DFT results

compound	space group	method	remark	formation energy [eV/atom]
SSe2TeZn4	Cm	PET-MAD-S 1.6 (machine-learned potential)	-	-0.80
Cs3I2N6Rb	P4	SCAN+rVV10	-	-0.83
barium titanium niobium oxide BaTiNb2O8	P-3m1	r2SCAN+rVV10	-	-3.07
In3Sn intermetallic	Pm-3m	HSE06 hybrid DFT	-	0.04
Mo3SSe5	P3m1	rev-vdW-DF2	doubtful: it includes the strain energy of another functional's geometry	-0.49
full-Heusler MnRh2Si	-	r2SCAN meta-GGA	-	-0.75
Bi2ClInSeTe3	Cm	GGA-PBEsol	-	-0.38
Ca2RuPt3 intermetallic	R-3m	r2SCAN meta-GGA	-	-0.74
CClO2Si	C2/m	SevenNet-0 (machine-learned potential)	-	-1.05
TaNb5Cd3Ag	Amm2	PET-MAD-S 1.6 (machine-learned potential)	-	0.10
Ga3Al2P4As	R3m	optB88-vdW	doubtful: it includes the strain energy of another functional's geometry	-0.51
zirconium vanadium carbide Zr2VC3	P-3m1	r2SCAN meta-GGA	-	-0.81
lithium indium aluminum selenide Li2InAlSe4	I-4	r2SCAN+D4	-	-1.15
sodium cadmium nitride Na4CdN2	R-3m	r2SCAN meta-GGA	-	0.09
Hf2Co	I4/mcm	SCAN+rVV10	-	-0.30
SrCa2O3	P-3m1	SOGGA11	-	-2.28